First-principles data

## monoclinic CsCrTe2 (C2/m)
PBEsol+DMFT results
maximum dynamically screened moment of a d shell in the paramagnetic state: 3.486 μB
maximum short-time (τ = 0) d-shell moment: 3.671 μB

## monoclinic CoC4N2H8O4 (C2/m), two-dimensional structure, 2 monolayers
PBEsol+DMFT results
maximum dynamically screened moment of a d shell in the paramagnetic state: 2.869 μB
maximum short-time (τ = 0) d-shell moment: 2.895 μB

## ScHfRuCo (F-43m), Ni substituting for Co, 1 in 8
PBEsol+DMFT results
maximum dynamically screened moment of a d shell in the paramagnetic state: 0.317 μB
maximum short-time (τ = 0) d-shell moment: 1.455 μB

## tetrataenite (NiFe)
PBEsol+DMFT results
maximum dynamically screened moment of a d shell in the paramagnetic state: 2.226 μB
maximum short-time (τ = 0) d-shell moment: 2.582 μB

## hexagonal Y6FeTe2 (P-62m), tellurium-site chlorine (Cl(Te)), sublattice concentration 1/6
PBEsol+DMFT results
maximum dynamically screened moment of a d shell in the paramagnetic state: 0.869 μB
maximum short-time (τ = 0) d-shell moment: 2.047 μB

## rhombohedral MnCr2GeS6 (R3), neutral copper at an interstitial site (Cu(i)), 30 atoms per supercell
PBEsol+DMFT results
maximum dynamically screened moment of a d shell in the paramagnetic state: 4.630 μB
maximum short-time (τ = 0) d-shell moment: 4.673 μB

## marcasite-type RuN2(001), 5.3 Å thick
PBEsol+DMFT results
maximum dynamically screened moment of a d shell in the paramagnetic state: 0.091 μB
maximum short-time (τ = 0) d-shell moment: 1.464 μB

## tetragonal Pt12Ni3Cu (P4/mmm), platinum-site silver (Ag(Pt)) (site 3 of 5), dopant: Ag, 8.33%
PBEsol+DMFT results
maximum dynamically screened moment of a d shell in the paramagnetic state: 0.470 μB
maximum short-time (τ = 0) d-shell moment: 1.060 μB

## cubic Mn2RhGa (F-43m), gallium-site tin (Sn(Ga)), sublattice concentration 1/8
PBEsol+DMFT results
remark: not the ground state
maximum dynamically screened moment of a d shell in the paramagnetic state: 3.503 μB
maximum short-time (τ = 0) d-shell moment: 3.679 μB

## kotulskite (PdTe), neutral tellurium-on-palladium antisite defect (Te(Pd)), 32 atoms per supercell
PBEsol+DMFT results
maximum dynamically screened moment of a d shell in the paramagnetic state: 0.033 μB
maximum short-time (τ = 0) d-shell moment: 0.747 μB

## YCoAl5 (P4/mmm), Zn substituting for Al (12-fold site), 1 in 20
PBEsol+DMFT results
maximum dynamically screened moment of a d shell in the paramagnetic state: 0.064 μB
maximum short-time (τ = 0) d-shell moment: 1.325 μB

## MnCu3Te4 (P-43m), neutral O interstitial, 32-atom cell
PBEsol+DMFT results
maximum dynamically screened moment of a d shell in the paramagnetic state: 3.588 μB
maximum short-time (τ = 0) d-shell moment: 3.741 μB